Calculated properties

Within PET-OMat-S (machine-learned potential), a neutral Ti-on-Ge antisite defect (Ti_Ge) in Ti5GeSi2 in Ama2 (32-site supercell, all Δμ = 0 relative to the elemental phases) is found to have a ΔEf of 2.8 eV. Within rev-vdW-DF2, a neutral B interstitial in Hf3ZrIn3 in P63/m (28-atom cell) is found to have a DOS within ~0.4 eV of EF of 0.688 states/eV per atom. Within optB88-vdW, Lu substituting for Y in YCo2Ga2 in I4/mmm (1 in 5) (remark: doubtful: it includes the strain energy of another functional's geometry) is found to have an energy of substitution of 0.3 eV. Within DFT (PBEsol), a (11-20) slab of KZnP (about 8 Å thick, with cesium in place of the outermost potassium) is found to have an ionization energy of 3.0 eV. Within hybrid DFT (HSE06), Mg2Pd4AuBi in R-3m is found to have a DOS within ~0.2 eV of EF of 0.288 states/eV per atom. A neutral vacancy on the Ni sublattice (V_Ni) (next to 2 Au, 3 Bi, 3 In and 6 Ni) in Ni3AuInBi in P3m1 (36-atom supercell) was studied in DFT (r2SCAN), where its avg. 1NN radial relaxation around the defect (+ outward, − inward) equals 0.007 Å and its largest host-atom relaxation distance equals 0.246 Å. Within DFT (PBEsol), Ni substituting for Ge (Ni_Ge) in Hf2Ge in I4/mcm (site fraction 1/8) is found to have an energy of substitution of 1.5 eV. Within N12, BaAu2 in I41/amd (remark: doubtful: it includes the strain energy of another functional's geometry) is found to have a ΔHf of -0.5 eV atom⁻¹. a (11-20)-oriented NiAs-type TiSe surface (film 10.1 angstroms in thickness) was studied in DFT (r2SCAN), where its WF equals 3.8 eV. Within rev-vdW-DF2, a two-dimensional (2D) nanosheet of SnWMoS6 in Cm (thickness 1 layer) is found to have an average electron effective mass of 0.70 m_0. A neutral vacancy on the Co sublattice (V_Co) in InCoTiS3 in P21/m (36-atom supercell) was studied in DFT (PBEsol), where its DOS within ~0.4 eV of EF equals 0.501 states/eV per atom, its spin polarization around the Fermi energy equals -9.80 %, its total spin magnetic moment of the cell equals 4.365 μB and its maximum spin magnetic moment on a single atom equals 0.744 μB. A neutral vacancy on the Zn sublattice (V_Zn) (site 1 of 3) in FeIr3Zn2 in Cmmm (36-site supercell, all Δμ = 0 relative to the elemental phases) was studied in PET-OMat-S (machine-learned potential), where its ΔEf equals 2.1 eV. N substituting for O (N_O) (2-fold site) in SbTaO4 in Pnna (dopant: N, 3.12%) was studied in SOGGA, where its total spin magnetic moment of the cell equals 1.003 μB and its maximum spin magnetic moment on a single atom equals 0.479 μB. Within r2SCAN+rVV10, a (101)-oriented Ti2Rh4Ni2B surface in I4/mmm (film 17.7 angstroms in thickness) is found to have a surface energy σ of 2.7 J m-2. Within DFT (r2SCAN), the (10-11) surface of MgHfO3 in R-3 (8.7 Å film) is found to have a surface energy σ of 1.7 J m-2. Within DFT (r2SCAN), a (010)-oriented Tl2HfSe3 surface in P21/m (film 4.0 angstroms in thickness) is found to have an ionization energy of 5.7 eV.